{"compound": "Al3GaGeAs2Se", "space_group": "Cm, No. 8", "method": "AK13", "mean electron effective mass [electron masses]": 0.26}
{"compound": "Rb4H4TeSSe2", "space_group": "Cm", "method": "HSE12s", "mean electron effective mass [electron masses]": 0.37}
{"compound": "In2GaPAs2", "space_group": "Imm2, No. 44", "method": "mTASK", "mean electron effective mass [electron masses]": 0.07}
{"compound": "Al2GaPO7", "space_group": "Cm, No. 8", "method": "LDA", "mean electron effective mass [electron masses]": 0.44}
{"compound": "SrMg5As4", "space_group": "P-3m1", "method": "r2SCAN+rVV10", "mean electron effective mass [electron masses]": 0.40}
{"compound": "Ba2SrMgS4", "space_group": "Cmmm, No. 65", "method": "GGA-PBEsol", "remark": "doubtful", "mean electron effective mass [electron masses]": 0.32}
{"compound": "ZnMoN2", "space_group": "P6_3/mmc, No. 194", "method": "GLLB-SC", "mean electron effective mass [electron masses]": 0.53}
{"compound": "Mg6ZrO8", "space_group": "Fm-3m, No. 225", "method": "vdW-DF2", "mean electron effective mass [electron masses]": 0.37}
{"compound": "Ba2PdH4", "space_group": "I4/mmm, No. 139", "method": "HSE", "mean electron effective mass [electron masses]": 0.61}
{"compound": "Sc2B2O4SeS", "space_group": "Cm, No. 8", "method": "AK13", "mean electron effective mass [electron masses]": 3.19}
{"compound": "SnGe2SiO8", "space_group": "C2/m, No. 12", "method": "GGA-PBEsol", "mean electron effective mass [electron masses]": 0.26}
{"compound": "Cs2AuF", "space_group": "R-3m, No. 166", "method": "HSE", "mean electron effective mass [electron masses]": 0.44}
{"compound": "cubic perovskite CsHgF3", "space_group": "Pm-3m, No. 221", "method": "PBEsol+D3(BJ)", "mean electron effective mass [electron masses]": 0.34}
{"compound": "PtZnSi4N4", "space_group": "P4_2/mcm, No. 132", "method": "HISS", "mean electron effective mass [electron masses]": 2.34}
{"compound": "MgZn4S4Se", "space_group": "R3m", "method": "SOGGA", "mean electron effective mass [electron masses]": 0.17}
{"compound": "Au4S4I3Br", "space_group": "P1, No. 1", "method": "rVV10", "remark": "doubtful: it relaxed to a cell whose proportions differ from the given one's by over 8%", "mean electron effective mass [electron masses]": 0.53}
{"compound": "Sc2AsPO6", "space_group": "R3m, No. 160", "method": "LDA", "mean electron effective mass [electron masses]": 1.87}
{"compound": "CaInCl3", "space_group": "Cmcm", "method": "LDA", "mean electron effective mass [electron masses]": 0.48}
{"compound": "Rh4S3OCl4", "space_group": "P3m1, No. 156", "method": "HSE", "remark": "doubtful", "mean electron effective mass [electron masses]": 1.41}
{"compound": "MgZn2SSe2", "space_group": "Cmc2_1, No. 36", "method": "GGA-PBEsol", "mean electron effective mass [electron masses]": 0.15}
{"compound": "LaYBi2O4Se2", "space_group": "Amm2, No. 38", "method": "MVS", "mean electron effective mass [electron masses]": 0.32}
{"compound": "LiIn2BiI6", "space_group": "R3, No. 146", "method": "GGA-PBEsol", "remark": "doubtful", "mean electron effective mass [electron masses]": 0.68}
{"compound": "Be4CdSSe4", "space_group": "Imm2", "method": "PBEsol+D3(BJ)", "mean electron effective mass [electron masses]": 0.25}
{"compound": "BaMo2O4", "space_group": "Imma, No. 74", "method": "WC", "remark": "doubtful", "mean electron effective mass [electron masses]": 0.98}
{"compound": "NaCd2GaO4", "space_group": "I-42m, No. 121", "method": "PBEsol+U", "mean electron effective mass [electron masses]": 0.19}
{"compound": "AgCaScF6", "space_group": "P3", "method": "r²SCAN", "mean electron effective mass [electron masses]": 0.71}
{"compound": "LiYRhBi", "space_group": "F-43m, No. 216", "method": "r²SCAN", "remark": "doubtful: the gap is so narrow that the bands may be inverted", "mean electron effective mass [electron masses]": 0.23}
{"compound": "InAlBP3", "space_group": "Pmn2_1, No. 31", "method": "HSE", "mean electron effective mass [electron masses]": 0.35}
{"compound": "Si4Se7S", "space_group": "P3m1, No. 156", "method": "LDA", "remark": "doubtful: the gap is so narrow that the bands may be inverted", "mean electron effective mass [electron masses]": 0.38}
{"compound": "LiMgBi", "space_group": "P6_3mc, No. 186", "method": "r²SCAN", "mean electron effective mass [electron masses]": 0.06}
{"compound": "Cd2SnGeN4", "space_group": "I-4, No. 82", "method": "r²SCAN", "mean electron effective mass [electron masses]": 0.07}
{"compound": "Sr2CdB2O6", "space_group": "C2/m, No. 12", "method": "SCAN+rVV10", "mean electron effective mass [electron masses]": 0.46}